Simulation summary

When the In4AlP2As3 (11-20) surface in R3m (4.2 Å film) is calculated with PBE, the E_surf is 0.4 J/m2.
When the Nb5CN4 (110) surface in I4/m (14.8 Å film) is calculated with PBEsol, the work function Φ is 3.3 eV.
When the Pb6S5Se (110) surface in P2/m (11.1 Å film) is calculated with PBE, the CBM depth below vacuum is 4.0 eV.
We ran r2SCAN on the (001) surface of rock-salt YN in Fm-3m (14.7 Å film) and found that its ionization energy is 3.4 eV.
When monoclinic KH2N is calculated with HSE06, the theoretical bandgap energy is 3.4 eV.
When the (100) surface of Ga4AlSb5 in Imm2 (4.4 Å film) is calculated with LDA, the CBM depth below vacuum is 4.0 eV.
When Al2PSb in R3m is calculated with PBE, the calculated density is 3.402 g/cm^3, the mean NN distance is 2.468 angstrom and the mean nearest-neighbour (NN) distance of phosphorus for a coordination number of 4 is 2.462 angstrom.
We ran PBEsol on Nb substituting for Ta in TaW2MoN4 in P-3m1 (1 in 4) and found that its ΔE_sub is -0.2 eV.
We ran PBE on Ge5Si3 in P1 and found that its a is 3.992 angstrom, its lattice parameter b is 6.897 angstrom and its lattice parameter c is 13.67 angstrom.
When a 2D form of CuAlAsI in R3m (4 layers) is calculated with PBE+D3(BJ), the theoretical bandgap energy is 0.0 eV.
When WMoSe2Te2 in P3m1 is calculated with HSE06@PBE, the theoretical largest gap near EF is 0.890 eV and the theoretical electronic gap between occupied and empty levels is 0.890 eV.
We ran revPBE on a 2D form of Zr2Sn2S4TeSe3 and found that its mixing energy relative to isostructural ZrSnS2Se2 and ZrSnS2Te2 sheets is 1.844 meV atom⁻¹.
We ran optB88-vdW on a sheet of GaTe in R3m (1 layer) and found that its direction-averaged hole mass mh (harmonic mean) is 1.937 m_0.
When S substituting for Sb (site 3 of 3) in Al4AsSb3 in R3m (under +3% of biaxial strain in the (0001) plane ({111} on the underlying cubic axes), 1 in 12) is calculated with PBEsol, the a is 4.399 angstrom, the lattice parameter c is 40.53 angstrom, the doped-site bond distance d_avg, averaged over the 4 nearest neighbours is 2.543 angstrom and the volumetric strain based on volume per atom is -1.530 %.
We ran rev-vdW-DF2 on a sheet of graphite (C) in P63/mmc (4 layers) and found that its cleavage energy is 0.4 J/m2.
When Zn substituting for B (site 1 of 4) in AlGaB4N6 in Pm (1 in 8) is calculated with r2SCAN, the theoretical largest gap near EF is 2.937 eV and the theoretical electronic gap between occupied and empty levels is 0.000 eV.
When a (11-20)-oriented surface of MgNiO2 (magnesium nickel oxide) in R-3m (7.4 Å film) is calculated with PBE, the net magnetic moment μ is 0.4 μB/atom.
When Sn4SSe7 in Pm is calculated with HSE06, the theoretical bandgap energy is 1.1 eV.
When GeO2 in P6422 is calculated with PBE, the calculated density is 3.441 g/cm^3, the mean NN distance is 1.751 angstrom, the a is 5.426 angstrom, the lattice parameter c is 5.941 angstrom and the mean nearest-neighbour (NN) distance of germanium for a coordination number of 4 is 1.751 angstrom. When GeO2 (phase not stated) is measured, the density is 4.28 g/cm³.
When a neutral Si interstitial in NiSi3P4 in I-42m (32-atom cell, from the pure elements) is calculated with PET-OMat-S (machine-learned potential), the defect formation energy is 3.0 eV.
When a 2D form of TaSn2S3Se3 in Cm (2 layers) is calculated with PBE+D3(BJ), the mean NN distance is 2.567 angstrom, the z_max − z_min of the atomic positions is 9.185 angstrom and the average spacing between neighboring layers is 5.897 angstrom.
When Na2TaNbO6 in R3m is calculated with PBEsol (remark: doubtful), the electron band mass is 0.56 m_0.
We ran revPBE on Ba2SbVO6 in Pm and found that its ΔEf is -2.3 eV/atom.
We ran SevenNet-l3i5 (machine-learned potential) on a (010)-oriented surface of baddeleyite (ZrO2) (5.2 Å film) and found that its E_surf is 2.0 J/m2. Experimentally, ZrO2 (monoclinic, P21/c) has a mean surface energy of 3.4 J/m² (surface enthalpy, anhydrous surface, averaged over facets, calorimetry on nanoparticles).